Calculated properties

ErNb6Sn5 (R-3m) / r²SCAN / nearest neighbours (Nb–Nb): 2.81 Å / nearest neighbours (Nb–Sn): 2.90 Å / nearest neighbours (Er–Sn): 2.97 Å
Rh5Ir (C2/m) / r²SCAN / nearest neighbours (Rh–Ir): 2.68 Å / nearest neighbours (Rh–Rh): 2.68 Å
Na2PSeS2 (C2/m) / r²SCAN / nearest neighbours (P–S): 2.03 Å / nearest neighbours (P–Se): 2.19 Å / nearest neighbours (Na–S): 2.84 Å
NbNi4Ge2 (P4_2/mnm) / r²SCAN / nearest neighbours (Ni–Ge): 2.33 Å / nearest neighbours (Nb–Ge): 2.78 Å
Ca4Al5Si6 (Cmc2_1) / r²SCAN / nearest neighbours (Si–Si): 2.41 Å / nearest neighbours (Al–Si): 2.46 Å / nearest neighbours (Ca–Si): 2.96 Å
LiBaNpN3 (Cmcm) / r²SCAN / nearest neighbours (Li–N): 1.96 Å / nearest neighbours (Np–N): 2.19 Å / nearest neighbours (Ba–N): 2.82 Å
CaCuF5 (C2/c) / r²SCAN / nearest neighbours (Cu–F): 1.84 Å / nearest neighbours (Ca–F): 2.20 Å
CaLaPt2In4 (Amm2) / r²SCAN / nearest neighbours (Pt–In): 2.76 Å / nearest neighbours (Ca–Pt): 3.00 Å / nearest neighbours (La–Pt): 3.00 Å